First-principles data

a-Si–N–O–H (43 at.% Si, 40 at.% N, 7 at.% O and 10 at.% H, 2.879 g/cm3) by r2SCAN with HSE06's shift (remark: a learned potential made the glass; this method failed a lab check: refractive index) -> refractive index at 633 nm 2.273
a-Zn$_{0.67}$W$_{0.2}$Ge$_{0.08}$Mg$_{0.05}$O$_x$ by r2SCAN with HSE06's shift (remark: a learned potential made the glass) -> refractive index at 633 nm 1.933
a-Si$_{0.071}$B$_{0.5}$N$_{0.429}$:H (30 at.% H, 1.649 g/cm3) by r2SCAN with HSE06's shift (remark: a learned potential made the glass; this method failed a lab check: refractive index) -> refractive index at 633 nm 1.839
amorphous silicon-nitrogen (62 at.% Si and 38 at.% N, 2.305 g/cm3) by r2SCAN with HSE06's shift (remark: a learned potential made the glass; this method failed a lab check: refractive index) -> refractive index at 633 nm 3.051
a-Si$_{0.52}$La$_{0.35}$Al$_{0.13}$O$_x$ by r2SCAN with HSE06's shift (remark: a learned potential made the glass) -> refractive index at 633 nm 1.738
a-Zn$_{0.47}$Ge$_{0.24}$Sn$_{0.23}$In$_{0.06}$O$_x$ by r2SCAN with HSE06's shift (remark: a learned potential made the glass) -> refractive index at 633 nm 1.982
amorphous zinc tin oxide (Zn$_{0.8}$Sn$_{0.2}$O$_{1.2}$) by r2SCAN with HSE06's shift (remark: a learned potential made the glass) -> refractive index at 633 nm 2.076
amorphous zinc indium tin oxide (Zn$_{0.61}$In$_{0.3}$Sn$_{0.09}$O$_{1.24}$) by r2SCAN with HSE06's shift (remark: a learned potential made the glass) -> refractive index at 633 nm 2.150
a-Zn$_{0.73}$W$_{0.2}$Si$_{0.07}$O$_x$ by r2SCAN with HSE06's shift (remark: a learned potential made the glass) -> refractive index at 633 nm 1.963
a-Si-La-Al-O-N (cation ratio Si:La:Al = 67:19:14, N/(N+O) = 0.3) by r2SCAN with HSE06's shift (remark: a learned potential made the glass) -> refractive index at 633 nm 1.808
amorphous C35Si35B30 at 2.308 g/cm³ by r2SCAN with HSE06's shift (remark: a learned potential made the glass; this method failed a lab check: refractive index) -> refractive index at 633 nm 3.169
amorphous H35N30Si20B15 at 1.552 g/cm³ by r2SCAN with HSE06's shift (remark: a learned potential made the glass; this method failed a lab check: refractive index) -> refractive index at 633 nm 1.688